Computed values

The recoil ejection of Br from the surface of clean Si(100)-p(2×2) buckled-dimer surface after addition of 10.2 Br atoms per nm² (Br recoil perpendicular to and away from the surface, outermost site, 1 Br–Si surface bond, cell area 1.18 nm², 0 K) was studied in r²SCAN, where its Br–Si bond length to the surface before the recoil equals 2.22 Å and its q(Br) of the kicked atom (Bader partitioning, before recoil) equals -0.64 e.